rhombohedral BaTiO3 [R3m, no. 160], substitutional Pt impurity at the Ba site (Pt_Ba); HSE (remark: this charge state isn't settled); dNN(Pt–O) at q = +1: 1.93 Å; Pt off-site displacement, q = +1: 1.42 Å; dNN(Pt–O) at q = 0: 2.03 Å; Pt off-site displacement, q = 0: 1.56 Å
tetragonal PbTiO3 [P4mm, no. 99], Pt interstitial (Pt_i); r²SCAN (remark: this charge state isn't settled); dNN(Pt–O) at q = +4: 2.03 Å